low-density non-crystalline InGaZnO4 (mass density 5.53 g/cm³), O atom (bonded to 2 In, 1 Ga and 1 Zn; 2.60 Å from the defect) at interstitial H (charge -1; as a hydroxyl; nearest metals Zn at 2.4 Å, Ga at 2.4 Å, Ga at 2.5 Å, Ga at 2.6 Å and In at 2.7 Å) by r2SCAN meta-GGA (remark: such values missed their lab check; a learned potential made the glass; metals trap two of the electrons, and in HSE06 such forms are almost never as stable as charge +1; includes a lasting rearrangement of the glass) => quadrupole coupling C_Q of ¹⁷O 4.03 MHz, field-gradient asymmetry η 0.60